Simulation summary

HSE06 ΔSCF on r²SCAN+rVV10 geometries gives a Si atom (in Cl3Si; bonded to 3 Cl, and to N of the surface) of reacted SiCl4 (split into Cl3Si (on N and Si) and Cl (on Si)) on bare (0001) β-Si3N4 (coverage 0.67 per nm²) (remark: not checked against measurements; the surface is metastable, as it has a lower form; other products may be lower) an EB(Si 2p3/2) − EB(Si 2p3/2 of Si bonded to 4 Cl in gas-phase SiCl4) of -0.91 eV.